Computed values

According to vdW-DF3-opt2, the (11$\bar{2}$0) surface of Cu$_2$Hf in P6/mmm (6.3 Å film) has a work function of 4.53 eV.